Computed values

Formula	Space group	System	Functional	Remark	Result
Lu2MnSe4	I41/amd, tetragonal	Hf substituting for Lu, on 1 of 8 sublattice sites	r²SCAN	doubtful: the moment doesn't fit the electron count, so bands are partly filled on this k-mesh	calculated widest gap near the Fermi level 1.082 eV; calculated gap between filled and empty levels 0.000 eV
germanium(IV) sulfide	I-42d, tetragonal	Ti substituting for Ge, on 1 of 10 sublattice sites	GGA-PBEsol	-	substitution energy -2.0 eV
ThZrTiO6	Cm, monoclinic	-	GGA-PBEsol	doubtful	electron effective mass 3.24 m_e
Ge4Si7C	R3, rhombohedral	neutral Si-site vacancy (site 5 of 5), 24 atoms per supercell	r2SCAN+rVV10	-	calculated gap between filled and empty levels 0.000 eV
Ni3In	P63/mmc	(0001) surface, 4.2 Å film	HSE	-	magnetic moment 0.7 μB/atom
Ga3Se2S	P3m1	Bi substituting for S (site 2 of 2), 1 in 6	rVV10	doubtful	net spin moment of the cell 0.247 μB; largest spin moment on one atom 0.039 μB
YAuSi(11-20) slab	P63mc, hexagonal	slab thickness = 8.5 Å	GGA-PBEsol	-	surface energy 1.6 J/m2
TaPtSe5	Cmcm	sheet, 2 layers	rev-vdW-DF2	-	work function 5.5 eV
YAuCuIn(110) slab	F-43m, cubic	slab thickness = 4.8 Å	r²SCAN	-	surface energy 1.1 J/m2
InAl2NAs2(11-20) slab	P3m1, trigonal	slab thickness = 9.6 Å	HSE	-	electron affinity 4.3 eV
PtIn2	Fm-3m	Si substituting for Pt, 6.25% Si	GGA-PBEsol	doubtful	density of states within about 0.4 eV of the Fermi level 0.353 states/eV per atom
PbZnCd2SSe3	Pm, monoclinic	-	HSE	-	volume 28 Å³/atom
IrCo2Al4	R-3m	(0001) surface, 6.5 Å film	r2SCAN+rVV10	-	work function 4.5 eV
CoCu7	P2/m, monoclinic	Ni substituting for Cu (site 4 of 5), on 1 of 28 sublattice sites	r²SCAN	-	substitution energy 0.0 eV
SrCa2N2	P-3m1, trigonal	P substituting for N, on 1 of 12 sublattice sites	evGW0@PBEsol	-	calculated widest gap near the Fermi level 2.362 eV; calculated gap between filled and empty levels 2.362 eV
Cu2BiO4	C2/c, monoclinic	Te substituting for Bi, on 1 of 4 sublattice sites	SevenNet-0 (machine-learned potential)	-	substitution energy 1.0 eV
FrLi2As(010) slab	Pmmn, orthorhombic	slab thickness = 17.6 Å	HISS	-	electron affinity 1.8 eV
Mn2Pd3Ag6	C2/m, monoclinic	-	GGA-PBEsol	-	magnetic moment 0.8 μB/atom
InGa3N3As	Cm, monoclinic	-	rMS-RPBEl	-	density of states within about 0.4 eV of the Fermi level 0.062 states/eV per atom
Zr4NbZn5	P4/mmm, tetragonal	-	vdW-DF2	-	density of states within about 0.4 eV of the Fermi level 0.662 states/eV per atom
Ca2Cu4PtGe3	C222, orthorhombic	-	HSE	-	density of states within about 0.4 eV of the Fermi level 0.309 states/eV per atom
HfWZn4	F-43m	neutral Zn vacancy, 24-atom cell, from the pure elements	AM05	doubtful: it includes the strain energy of another functional's geometry	formation energy 2.7 eV
MgCdZnSe3	P3m1, trigonal	P substituting for Se (next to 1 Cd and 3 Mg), on 1 of 12 sublattice sites	PBEsol+D3(BJ)	doubtful: the moment doesn't fit the electron count, so bands are partly filled on this k-mesh	net spin moment of the cell 0.615 μB; largest spin moment on one atom 0.152 μB
BaAu3Ge	P4/nmm, tetragonal	-	SevenNet-0 (machine-learned potential)	doubtful: it relaxed to a cell whose proportions differ from the given one's by over 8%	elastic constant C44 15.97 GPa; Poisson's ratio (Hill average) 0.395